compound, case, method, remark, result
"CH3Br(ads) on Si-terminated WSi2(112), tetragonal phase", -, r2SCAN+rVV10//rev-vdW-DF2, the same calculation in rev-vdW-DF2 missed its lab check on binding energies, "harmonic-oscillator adsorption free energy at 10 Pa, 200 °C 0.57 eV; harmonic-oscillator adsorption free energy at 10 Pa, 300 °C 0.77 eV; harmonic-oscillator adsorption free energy at 10 Pa, 400 °C 0.98 eV"
monoclinic HfO2, "interstitial Ti atom, charge +1, spin 1/2, about Ci symmetry, nucleus: O with 1 Ti at 2.05 Å and 3 Hf at 2.08 to 2.19 Å, 2.05 Å from the atom with the most spin, mean of 2 alike", r2SCAN on HSE06 geometries, -, electric quadrupole interaction constant eQV_zz/h of O-17 0.62 MHz; local spin population from Voronoi analysis 0.019 electrons
gaseous B(PH3)⁻, "triplet, anion of: (phosphine)boron", B2GP-PLYP-D3(BJ)//ωB97X-D3(BJ), "the singlet is spin-contaminated, so the true gap is probably about twice this", electronic energy difference (singlet minus triplet) 0.21 eV
ionizing collision of an electron with a free TaCl2Br3 molecule producing TaCl2Br2 + Br⁺ + 2e, -, ωB97M-V//ωB97X-D3(BJ), not checked against measurements, 0 K thermochemical threshold energy 14.39 eV